Simulation summary

Formula; Space group; System; Method; Computed smallest valence-to-conduction band gap at the same k-point [eV]
C₄HN₅; P2₁/c, no. 14; under biaxial strain of +0.8% in the (010) plane; DD-r2SCANH; 6.947
Sr₂Cu₂MgO₂Se₂; I4/mmm, no. 139; at 16 gigapascals; revTPSS; 2.061